Calculated properties

According to one-shot HSE06 on r2SCAN+rVV10 orbitals and geometries, an isolated slab with 6 metal-atom layers built from bulk P21/c ZrO₂ in the (1̄11) orientation (2 H₂O per side, doping 2 Gd_Zr and 1 V_O per 44 Å² cell, dopants in the top cation layer) (remark: not checked against measurements) has a solution energy relative to bixbyite Gd₂O₃ and monoclinic ZrO₂ of -0.221 eV per Gd.
According to r2SCAN+rVV10, an unsupported 6-cation-layer (010) slab cleaved from ferroelectric o-HfO₂ (Pca21) (polar axis c, bare 2×1 supercell (53 Å²), 2 Gd_Hf and 1 V_O in the middle layers) (remark: not checked against measurements; includes the doped film's leaving its phase) has a solution energy relative to bixbyite Gd₂O₃ and monoclinic HfO₂ of -0.454 eV per Gd.